CoTe2O5 in P-421m was studied in r²SCAN+U, where its largest atomic moment equals 2.53 μB, its magnetisation equals 0.00 T and its lead of parallel spins over the best other order equals -6 meV per magnetic atom.

LiMn2Zn2P3 in P3m1 was studied in r²SCAN+rVV10, where its largest atomic moment equals 3.89 μB, its magnetisation equals 0.00 T and its lead of parallel spins over the best other order equals -316 meV per magnetic atom.

Within r2SCAN, orthorhombic Gd₃OsC₄ in Immm, no. 71 is found to have a largest atomic moment of 7.00 μB, a magnetisation of 2.17 T, a size of the spin polarisation at Fermi level of 2 % and a lead of parallel spins over the best other order of 8 meV per magnetic atom.

cubic RbYMnF₆ in F4̄3m, no. 216 was studied in r²SCAN+U, where its largest atomic moment equals 4.28 μB, its magnetisation equals 0.00 T and its lead of parallel spins over the best other order equals 0.0 meV per magnetic atom.